DFT results

Compound; Space group; Method; Remark; Highest phonon wavenumber at q = 0 (without LO–TO splitting) [1/cm]
tetragonal LiSrBi; P4/nmm; GGA-PBEsol; without LO-TO splitting; 342
tetragonal Ir₄Ni₅; I4/mmm; PET-OMat-S (machine-learned potential); without LO-TO splitting; 240
rhombohedral GaAlSe₃; R3c; GGA-PBEsol; without LO-TO splitting; 309
TiIr2In; P4/mmm; MACE-MPA-0 (machine-learned potential); without LO-TO splitting; 253
monoclinic SrCF; C2/m; SevenNet-0 (machine-learned potential); without LO-TO splitting; 1944
cubic francium astatide; Pm3̄m; GGA-PBEsol; without LO-TO splitting; 45
PdAgS4; P2/c; GGA-PBEsol; without LO-TO splitting; 437
CsNaPtAs2; Cmcm; GGA-PBEsol; without LO-TO splitting; 290